{"formula": "cubic indium phosphide", "sg": "F-43m", "xc": "PBE+D3(BJ)", "remark": "doubtful: it includes the strain energy of another functional's geometry", "ΔEf [eV atom⁻¹]": -0.21, "experiment": "formation enthalpy -85 kJ/mol (cubic)"}
{"formula": "WZ aluminum arsenide", "case": "(11-20)-oriented surface, 16.2 Å thick film", "xc": "RPBE", "electron affinity (EA) [eV]": 3.52, "experiment": "AlAs (zincblende, F-43m): electron affinity 3.5 eV (298 K)"}
{"formula": "MoPt2-type VPt2", "case": "(001)-oriented surface, 8.4 Å thick film", "xc": "GGA-PBEsol", "surface energy γ [J/m²]": 2.63}
{"formula": "In2Ga3AlP6", "sg": "C2", "xc": "PET-MAD-S 1.6+D3(BJ) (machine-learned potential)", "speed of sound (shear waves, polycrystal) [km/s]": 3.183, "Debye temperature derived from elastic moduli [K]": 378.1}
{"formula": "In", "case": "(111) film, about 9 Å thick, with W for the outermost In", "xc": "revPBE", "electron work function [eV]": 4.17}
{"formula": "Cu2Zn", "sg": "Cmcm", "case": "(001)-oriented surface, 7.4 Å thick film", "xc": "revPBE+D3(BJ)", "remark": "doubtful", "DOS within ~0.2 eV of EF [states/eV per atom]": 0.295}
{"formula": "GaAl2PAs2", "sg": "P3m1", "case": "neutral Al-on-P antisite defect (Al_P), simulation box of 24 atoms", "xc": "GGA-PBEsol", "average nearest-neighbor outward relaxation at the defect site [Å]": 0.160, "maximum host-atom displacement Δr_max [Å]": 0.164}
{"formula": "MgZnHF3", "sg": "Cmcm", "xc": "HSE06@PBE", "theoretical minimum vertical band gap [eV]": 7.240}
{"formula": "FePd", "sg": "R-3m", "case": "(11-20) surface, 6.7 Å film", "xc": "GGA-PBE", "magnetic moment per atom [Bohr magnetons per atom]": 1.66}
{"formula": "Li2MgAg4Zn", "sg": "R-3m", "case": "(10-10)-oriented surface, 6.6 Å thick film", "xc": "GGA-PBE", "remark": "doubtful", "DOS within ~0.2 eV of EF [states/eV per atom]": 0.350}
{"formula": "sodium aluminate (NaAlO2)", "sg": "Pna21", "case": "(010)-oriented surface, 10.6 Å thick film", "xc": "GGA-PBEsol", "remark": "doubtful: it includes the strain energy of another functional's geometry", "surface energy γ [J/m²]": 1.46}
{"formula": "Pd2GeSi", "sg": "Pmc21", "case": "(010)-oriented surface, 18.8 Å thick film", "xc": "MACE-MPA-0 (machine-learned potential)", "surface energy γ [J/m²]": 1.37}
{"formula": "ZrTiSe4", "sg": "P2/m", "case": "sheet, 1 layer", "xc": "PBE+D3(BJ)", "⟨dNN⟩ [Å]": 2.593, "thickness between the outermost atoms [Å]": 3.215, "unit-cell edge length a [Å]": 3.623, "b [Å]": 6.276}
{"formula": "PdPtSe4", "sg": "P21/c", "xc": "r²SCAN", "DOS within ~0.4 eV of EF [states/eV per atom]": 0.576}
{"formula": "Hf3ZrSe8", "sg": "C2/m", "case": "2D slab, number of layers: 2", "xc": "PBE0@PBE", "ionisation energy [eV]": 6.35}
{"formula": "In2TeS2", "sg": "Imm2", "xc": "DFT-LDA", "volume per atom [Å³ per atom]": 27.4}